1. rock-salt lead selenide (Fm-3m, #225), Pt replacing Pb: hybrid DFT (HSE06) minimum Pt–Se interatomic distance in charge state +2 2.52 Å, Pt off-site displacement, q = +2 0.05 Å, minimum Pt–Se interatomic distance in charge state 0 2.50 Å, Pt off-site displacement, q = 0 0.00 Å